First-principles data

formula, symmetry, functional, result, lab value
hexagonal barium carbide BaC6, "P6_3/mmc, no. 194", DFT-r2SCAN, volumetric mass density 4.06 g cm⁻³; atomisation energy per atom 6.96 eV atom⁻¹; density of states at the Fermi energy 0.21 per eV per atom, -
D022 VPd3, -, DFT-r2SCAN, net spin moment 0.00 μB/atom, -
tetragonal VBO4, "I4_1/amd, no. 141", DFT-HSE06, theoretical Eg 2.39 eV, -
tetragonal potassium manganese chloride K2MnCl5, "P4/mmm, no. 123", PBE0, bandgap calculated with the PBE0 hybrid functional 2.96 eV, -
trigonal sodium bismuth nickel oxide NaBiNi2O6, "P312, no. 149", r2SCAN+U, atomic volume 13.6 Å3/atom, -
monoclinic Sc3SbSe6, "C2/m, no. 12", r2SCAN+rVV10, volumetric mass density 4.77 g cm⁻³; formation energy with respect to competing phases 51 meV/atom; atomisation energy per atom 4.67 eV atom⁻¹, -
tetragonal intermetallic Hf9Os7Hg2Bi2, "P4mm, no. 99", r2SCAN+rVV10, "smallest unscreened plasma frequency for any polarisation direction 0.36 eV; maximum directional plasma frequency ωp,max 3.92 eV; Fermi velocity (RMS average) 4.99 10⁵ m/s; ρλ figure of merit 26.7 10⁻¹⁶ Ω m²; ρλ figure of merit along the optimum axis 17.8 10⁻¹⁶ Ω m²; current spin polarization P (majority minus minority) 0.0 %", -
orthorhombic Sr7P2N8, "Cmce, no. 64", DFT-r2SCAN, atomic volume 17.3 Å3/atom, -
Bi2MnO3F3, P-1, r2SCAN+rVV10, formation energy from the elements -2.13 eV atom⁻¹, -
tetragonal intermetallic MgHf2Ga2, "P4/mbm, no. 127", DFT-PBE, formation energy from the elements -0.37 eV atom⁻¹, -
monoclinic intermetallic Cs2ZnSn4, "P2/c, no. 13", DFT-PBE, net spin moment 0.00 μB/atom, -
monoclinic MnGaO2(OH)·H2O, "Pc, no. 7", r2SCAN+U+rVV10, atomic volume 9.7 Å3/atom, -
Sr3GaN3, P63/m, DFT-PBE, volumetric mass density 4.55 g cm⁻³; formation energy with respect to competing phases -39 meV/atom; atomisation energy per atom 3.95 eV atom⁻¹, "density = 4.616 g/cm³ (hexagonal, 235 K, calculated from X-ray cell)"
VRuP, P-62m, DFT-r2SCAN, volumetric mass density 7.66 g cm⁻³; formation energy with respect to competing phases 27 meV/atom; atomisation energy per atom 5.56 eV atom⁻¹; density of states at the Fermi energy 0.58 per eV per atom, -
Ni2MnCl6, P-31m, r2SCAN+rVV10, atomic volume 20.6 Å3/atom, -
monoclinic sodium cadmium osmium oxide Na3Cd2OsO6, "C2/m, no. 12", DFT-r2SCAN, formation energy from the elements -1.49 eV atom⁻¹, -
orthorhombic iron zirconium fluoride FeZrF6, "Immm, no. 71", r2SCAN+U, atomic volume 16.9 Å3/atom, -
rhombohedral cobalt palladium fluoride CoPdF6, "R-3, no. 148", DFT-r2SCAN, volumetric mass density 4.82 g cm⁻³; formation energy with respect to competing phases -15 meV/atom; atomisation energy per atom 3.58 eV atom⁻¹, -
ThOF2, I41/amd, DFT-HSE06, theoretical direct gap Eg^dir 6.98 eV, -
VIr5P, P4/mmm, DFT-r2SCAN, shear elastic modulus 175.4 GPa; Young modulus 445 GPa, -
NaCu3I4, P-43m, r2SCAN+rVV10, volumetric mass density 5.00 g cm⁻³; atomisation energy per atom 2.83 eV atom⁻¹, -
FeMoO4F, C2/c, PBE+U, net spin moment 0.00 μB/atom, -
orthorhombic cesium yttrium manganese sulfide CsYMnS3, "Cmcm, no. 63", "r2SCAN linear response, Monte Carlo", T_N (linear response) 105 K, -
tetragonal niobium vanadium oxide NbV4O5, "I4/m, no. 87", r2SCAN+U, volumetric mass density 5.61 g cm⁻³, -